Simulation summary

Experimentally, unstrained Cu5Sn (phase not stated) has a resistivity of 27.5 μΩ cm (298 K). When Cu$_{5}$Sn (space group R32) (at the lattice parameters of Cu$_{5}$Ge) is calculated with GGA-PBEsol, the resistivity at 300 K is 5.2 μΩ cm. We ran r²SCAN on TiRh$_{2}$Ge$_{2}$ (space group I4/mmm) ((001) plane strained biaxially by +1%) and found that its lowest optical phonon at the zone centre (negative if imaginary) is 66.16 cm⁻¹.